DFT results

Crystal & Space group & Theory & Remark & Formation energy [eV atom⁻¹] \\
\hline
ZnCdFe4O8 & F-43m & PBEsol & not the ground state & -1.18 \\